Computed values

compound; space group; case; method; remark; result
CHCHCHCHC* → CCHCHCHC* + H* on Co(0001); -; -; RPBE//rev-vdW-DF2; not checked against measurements; ΔE_r (each adsorbed species calculated separately) -0.60 eV
wurtzite-type ZnO with lithium substituted on 4.17% and indium on 4.17% of the cation sites; -; zero stress, single Zn₄₄Li₂In₂O₄₈ SQS, homogeneous polarization switching via the nonpolar h-BN-like phase; GGA-PBEsol; not checked against measurements; "polarization switching barrier 102.4 meV per formula unit; energy difference between the reversed and initial states at fixed dopant positions 0.6 meV per formula unit; P_sp (half the switching charge along c) 84.3 μC cm⁻²"
BN(C(CH₃)(NCH₃))(CH₃)* → Me-amd* + B* on Ru(0001); -; Me-amd: N,N'-dimethylacetamidinate; harmonic transition-state theory on RPBE//rev-vdW-DF2; -; "log10 of the forward rate coefficient in s⁻¹ at 200 °C -1.8; log10 of the forward rate coefficient in s⁻¹ at 300 °C 0.7; log10 of the forward rate coefficient in s⁻¹ at 400 °C 2.5; log10 of the reverse rate constant in s⁻¹ at 300 °C, per site at unit coverages 8.9"
O-site vacancy in amorphous quaternary In–Ga–Zn–O, In:Ga:Zn = 5:1:6; -; model 6 (162 atoms/cell); DD-PBE0; "a learned potential made the glass; not checked against measurements"; long-range diffusion barrier relative to the most stable site, q = +2 1.00 eV
gaseous Mo(MeCp)(NO); -; name: (methylcyclopentadienyl)(nitrosyl)molybdenum; binary-encounter-Bethe (BEB) theory on Hartree-Fock orbitals with an ωB97M-V threshold; "not checked against measurements; its ionization threshold is unsure; Hartree-Fock's electronic state may differ from DFT's; a ground state's spin is unsure"; "maximum total ionisation cross section by electron impact 20.7 Å²; incident electron energy at maximum ionization cross section 78 eV"
amorphous InGaZnO4 of low density (5.24 g/cm³); -; "O atom (bonded to 2 In and 2 Zn; to 2 In and 1 Zn without the defect; 3.51 Å from the defect) at an O vacancy holding one H (charge +1; as H on metal; the missing O was bonded to 1 In, 1 Ga and 1 Zn; nearest metals Ga at 1.5 Å, Zn at 2.4 Å, In at 3.3 Å, Zn at 3.4 Å and Zn at 3.4 Å)"; r²SCAN; "such values missed their lab check; a learned potential made the glass"; "electric quadrupole coupling constant C_Q of the O-17 nucleus 3.79 MHz; η_Q 0.13"
a-InGaZnO (In:Ga:Zn = 3:2:1); -; Ga atom (bonded to 4 O at 1.82 to 1.88 Å), quenched structure 1, no defects; HSE06 on r2SCAN geometries; "such values missed their lab check; a learned potential made the glass"; quadrupole interaction constant C_Q of the ⁷¹Ga nucleus -19.8 MHz
amorphous ternary oxide containing indium and zinc in a mole ratio of 2 to 1; -; "In atom (with a share of the trapped electrons; neighbours O at 2.12, 2.24, 2.31 and 2.32 Å; nearest metal In at 3.04 Å; 1.41 Å from the defect) at an O vacancy (charge 0; the missing O was bonded to 3 In; nearest metals In at 1.4 Å, In at 2.1 Å, In at 2.4 Å, In at 3.3 Å and In at 3.3 Å)"; r2SCAN ΔSCF; "not checked against measurements; a learned potential made the glass"; In 3d XPS binding energy shift vs. the mean over In atoms in the defect-free film -0.04 eV
the gas-phase reaction MoCl4(thf)2 + H2 → MoHCl3(thf)2 + HCl; -; thf: tetrahydrofuran; transition-state theory on r2SCAN-D4//PBE0-D3(BJ); "not checked against measurements; oxidative addition wasn't searched"; "log10(k′/s⁻¹), with k′ the pseudo-first-order rate constant at 100 Pa co-reactant and 200 °C -9.8; log10(k′/s⁻¹), with k′ the pseudo-first-order rate constant at 100 Pa co-reactant and 300 °C -7.4; log10(k′/s⁻¹), with k′ the pseudo-first-order rate constant at 100 Pa co-reactant and 400 °C -5.7"
gas-phase reaction MoOF4 + NH3 → MoOF3(NH2) + HF; -; -; PBE0-D3(BJ); "not checked against measurements; the barrier from the reactants' complex may be much higher"; "enthalpy of activation, ΔH‡, at T = 298 K for a single step, with separated reactants as the zero of enthalpy 71.4 kJ/mol; Eyring activation entropy of one step at 298 K and 1 bar, with separated reactants as reference -147 J/(mol K)"
an isolated pair of neutral Ar and Pt atoms; -; lowest electronic state found, relative to the separate atoms; scalar-relativistic CCSD(T); "not checked against measurements; lacks spin-orbit coupling, which matters here"; "V(r = 1.6 Å) 8.727 eV; V(r = 1.8 Å) 2.866 eV; V(r = 2 Å) 0.728 eV; V(r = 2.2 Å) 0.090 eV; V(r = 2.4 Å) -0.004 eV; V(r = 2.6 Å) 0.065 eV"
CHCHC* dissociation into CHC* and CH* on Ir(111); -; -; rev-vdW-DF2; this method missed its lab check; activation energy (E_a) relative to the adsorbed reactant state 1.27 eV
dissociative electron capture by gaseous InCl₂(OH₂) to form the InCl₂⁻ anion and neutral H₂O; -; -; B2GP-PLYP-D3(BJ)//ωB97X-D3(BJ); not checked against measurements; thermodynamic threshold energy at 0 K -2.76 eV
aminated monoclinic HfO2(001), with 3.8 bridging NH2 and 3.8 bridging OH per nm²; -; "band of the bend of OH bonded to two Hf (the higher in wavenumber of 2 such; 4 modes per cell), in-plane cell area of 1.1 nm²"; rev-vdW-DF2; not checked against measurements; infrared intensity per cell for polarization perpendicular to the surface 2.2 km/mol
bcc Mo Σ11 (332)[1-10] symmetric tilt grain boundary containing Ti; -; 1 solute atom per 0.93 nm²; r²SCAN; this method missed its lab check; solute segregation energy to the lowest-energy site from a substitutional site in bulk Mo (negative if bound) 0.10 eV
wurtzite GaN doped with Zn on 12.5% of cation sites and charge-compensated by vacancies on 4.17% of the N sites; -; zero stress, single Ga₄₂Zn₆N₄₆ SQS, homogeneous polarization switching via the nonpolar h-BN-like phase; GGA-PBEsol; "the same calculation in r2SCAN+rVV10 missed its lab check; real films switch at far lower fields"; "ideal coercive field from the steepest point of the switching energy profile, forward 40.2 MV/cm; intrinsic coercive field for backward switching, from the steepest slope of the energy path 38.3 MV/cm"
RhCl(CO)₂* on the Si-terminated RhSi(011) surface (MnP structure type, axes b < a < c); -; -; rev-vdW-DF2; this method missed its lab check; "chemisorption or physisorption energy (negative if bound) -3.52 eV; E_form (ref. Rh(s), CH₄(g), H₂O(g), HCl(g), H₂(g)) 1.51 eV"
alpha-quartz silicon dioxide; -; As_O center, lowest-energy structure taken separately for each charge; DD-r2SCAN; "the spin is unsure; not checked against measurements"; "Ω_rel for q = +1 with E_F at the valence-band maximum 20.6 Å³; ΔV_rel (q = +1, E_F = E_C) 41.3 Å³; sensitivity of the defect formation energy to biaxial tensile strain in the (001) plane, charge state +1, electron chemical potential at the VBM -69 meV/%; strain sensitivity of the defect formation energy under [100] uniaxial tensile stress, signed minimum over orientations (q = +1, Fermi level at VBM) -110 meV/%; maximum strain derivative of the defect formation energy over orientations, uniaxial tension along [100], charge state +1, Fermi level at the VBM 23 meV/%"
solid Al(hfac)3; -; molecular solid, P21/c, 4 f.u. per primitive cell, assumed isostructural with the chromium analogue; r2SCAN+rVV10//rev-vdW-DF2; "the same calculation in rev-vdW-DF2 missed its lab check on differences between like compounds; melting and decomposition are ignored; a very soft mode may overstate the entropy and pressure"; "log₁₀[p_vap(-25 °C)/Pa] -8.8; log₁₀[p_vap(25 °C)/Pa] -3.6; log₁₀[p_vap(75 °C)/Pa] 0.1; temperature at which the vapour pressure of the solid reaches 1 Torr 383 K"
gaseous Mo(NtBu); -; name: (tert-butylimido)molybdenum; ωB97M-V//ωB97X-D3(BJ); a ground state's spin is unsure; "Mo 5s contribution to the orbital from which the electron is removed in vertical ionisation 78 %; Mo 4d contribution to the orbital from which the electron is removed in vertical ionisation 18 %; r_rms (ionized orbital, vertical ionization) 2.0 Å"
interstitial Si in amorphous Cu₅₀Ta₅₀; -; optimized from starting points in the largest free-volume pockets, avg. over sites; RPBE on r2SCAN geometries; "the same calculation in r2SCAN missed its lab check; a learned potential made the glass; other atoms move most in some hops; single hops understate the barrier to diffusion"; activation energy of the lowest-barrier elementary jump 0.77 eV
a single Pd adatom at a close-packed step of W(110); -; -; transition-state theory on r2SCAN+rVV10; "this method missed its lab check on barriers; the slab's magnetism may be an artefact"; "terrace diffusion hop rate per path at 25 °C 1600 s⁻¹; terrace diffusion hop rate per path at 100 °C 97000 s⁻¹; terrace diffusion hop rate per path at 250 °C 1e+07 s⁻¹; terrace diffusion hop rate per path at 400 °C 1.4e+08 s⁻¹"
V_O with 2 added H near the a-SiO₂/a-InGaZnO₄ interface; -; d_int = 1.6 Å (in a-SiO₂, from interface #1); r²SCAN; "one site in one model; includes a wider rearrangement of the stack; its depth differs with its charge; not checked against measurements"; binding energy (positive if bound) relative to 2 separate atoms of interstitial H 4.1 Å into the amorphous SiO₂, Fermi level at the CBM of amorphous InGaZnO₄ 1.52 eV
cubic gallium(III) phosphide; -; Vac_P center, charge -2, spin 1/2, about C2 symmetry, nucleus: P with 4 Ga at 2.34 to 2.39 Å, 4.49 Å from the atom with the most spin, mean of 2 alike; PBEsol on HSE06 geometries; "this charge is never the stable one; the isotropic part lacks core polarization; in a test radical the isotropic part was over 25% off the all-electron value"; "A_iso(³¹P) 60.7 MHz; dipolar ³¹P hyperfine coupling T (A∥ = A_iso + 2T) 7.66 MHz"
cleavage of the Si-Cl bond in SiCl₂(OH)-Cl by aqueous F⁻; -; 3 extra explicit H2O, [etchant] = 1 M, associative pathway; r2SCAN-D4/SMD//B3LYP-D4; this method missed its lab check; "Gibbs free energy of association of the separated reactants into the reactant complex at 25 °C -0.8 kJ/mol; ΔG_TS1 relative to the sum of the isolated reactants (Si–F bond making, T = 25 °C) 32.8 kJ/mol; Gibbs free energy of the intermediate (adduct) relative to the separated reactants at 25 °C -35.4 kJ/mol; Gibbs free energy change ΔG on going from the separated reactants to the second TS (Si–Cl scission) at 25 °C -33.7 kJ/mol; Gibbs energy ΔG of the post-reactive complex relative to the reactants at infinite separation (25 °C) -69.7 kJ/mol"
Si_2O≡Si dangling bond near the Si(001)/Al₂O₃ interface; -; 0.6 Å into the Si from interface 1, the upper (001) face of Si against Al2O3, total charge 0, reaction: Si• + H2 → Si-H + H; HISS + transition-state theory with a kT/h prefactor; "one path at one site in one model; the released atom ends up bonded, not free; may include a change elsewhere in the stack; the same calculation in HSE06 missed its lab check"; "log10 of the ZPE-corrected forward rate constant in s⁻¹ at 125 °C 3.1; log10 of the ZPE-corrected forward rate constant in s⁻¹ at 400 °C 7.3"
rock-salt TaC; Fm-3m; Y on Ta's site; GGA-PBEsol; not checked against measurements; "change in defect formation energy at -1.5% volumetric strain under hydrostatic deformation 202 meV; change in defect formation energy at +1.5% volumetric strain under hydrostatic deformation -200 meV; formation energy relative to the unstrained crystal at -2% biaxial strain in the (001) plane 458 meV; formation energy relative to the unstrained crystal at +2% biaxial strain in the (001) plane -433 meV; strain-induced shift in formation energy, uniaxial stress along [100], ε = -1% 98 meV; strain-induced shift in formation energy, uniaxial stress along [100], ε = +1% -96 meV"
dissociation of adsorbed CHC into adsorbed C2 and H on the Al/Ir-terminated IrAl(110) surface; -; -; rev-vdW-DF2; -; "breaking C-H bond distance at the TS 1.48 Å; magnitude of the TS imaginary frequency with the slab atoms held fixed 1112 cm-1; transition-state net Bader charge of the adsorbate -1.19 e; ΔE_ZPE‡ for the forward reaction -0.13 eV"
Cu2O(100) with 5.6 bridging OH per nm² (a model of copper's native oxide); -; "reaction O-H* + Ru(tmm)(CO)3 → O-Ru(CO)3(tmm·H)* (Ru(tmm)(CO)3 = tricarbonyl(trimethylenemethane)ruthenium) at a full inhibitor layer of butylphosphonic acid (bound by BuPO3H2 + OH* → PC4H10O3* + H2O; 5.6 per nm²), less one molecule per cell,, 1.43 nm² cell, gas at 10 Pa"; transition-state theory on optB88-vdW//r2SCAN+rVV10; "not checked against measurements; from a constrained structure, not a true saddle; the final products' energy is unknown; the reference layer relaxed to a lower form; with estimated vibrations"; "log10(r_net / s⁻¹) per site at 150 °C, competing reactions neglected -55.8; log10(r_net / s⁻¹) per site at 250 °C, competing reactions neglected -45.3; log10(r_net / s⁻¹) per site at 350 °C, competing reactions neglected -38.1"
gas-phase dissociative electron attachment e⁻ + GeHMe → GeH + CH3⁻; -; -; PBE0-D3(BJ)//ωB97X-D3(BJ); not checked against measurements; thermodynamic threshold energy at 0 K 2.72 eV
α-Al2O3; R-3c; interstitial Br, in the lowest form on its migration path; r²SCAN; not checked against measurements; "min eig(P_ij), elastic dipole tensor, q = -1, E_F − E_VBM = 0 (positive for expansion) 28.0 eV; second-largest principal value of the elastic dipole tensor P_ij at q = -1 with the Fermi level at the valence band edge (positive sign for expansion) 45.6 eV; largest principal value of the elastic dipole tensor in charge state -1 with the Fermi level at the VBM (positive for lattice expansion) 61.8 eV"
IrO₂ (iridium dioxide); #136; Ru diffusion by exchange with a vacancy, Ir-site species + V_Ir pair, chemical-potential range cut off by elemental precipitation or spontaneous vacancies, stability against other compounds not imposed; RPBE on r2SCAN geometries; "the same calculation in r2SCAN missed its lab check; a lower path may be missing; diffusion in real samples may be far faster"; "Ir-rich activation energy for diffusion via equilibrium vacancies 6.09 eV; O-rich activation energy for diffusion via equilibrium vacancies 4.27 eV"